Simulation summary

Cd6S5Te [Cm, No. 8] by PET-OMat-S (machine-learned potential) → bulk modulus 49 GPa
LaYO2H2 [P-4m2, No. 115], superlattice with a 1 + 1 repeat by r2SCAN → mean clamped-ion dielectric constant 4.488, mean long-wavelength refractive index 2.119, refractive index difference ne − no 0.002
TaPt2Ag [P4/mmm, No. 123] by r2SCAN → mass per unit volume 17.25 g/cm^3, nearest-neighbor distance averaged over all atoms 2.766 Å, unit cell dimension a 3.398 Å, unit cell dimension c 5.662 Å, average Ta-site bond length (10 nearest neighbors) 2.779 Å
BaSr4N2Te2 [C2/m, No. 12] by HSE06 → elastic Debye temperature θD 201.7 K
W2Mo3 [Fmmm, No. 69] by LDA → DOS near EF (about ±0.4 eV) 0.580 states/eV per atom
Ti3S [R-3c, No. 167] by LDA (VWN) → DOS near EF (about ±0.2 eV) 1.031 states/eV per atom
Pt2AgAu5 [I4/mmm] by PET-OMAD-S (machine-learned potential) → average volume per atom 16.3 Å³ per atom
LaZnPO [R-3m, No. 166] by PBEsol → bulk modulus 101 GPa
Mo2CuC [P63/mmc] by PBEsol → average volume per atom 12.6 Å³ per atom
NaMg2AlTe4 [I-42m, No. 121] by r2SCAN → formation energy -0.93 eV atom⁻¹
AuPS2 [Pm, No. 6], biaxially strained by -1% in the (100) plane by rVV10 → lowest q = 0 optical phonon frequency ν_opt (minus sign if imaginary) 94.23 cm^-1
strontium scandate [Ama2, No. 40] by r2SCAN → d_max from Sr to its first coordination shell 2.740 Å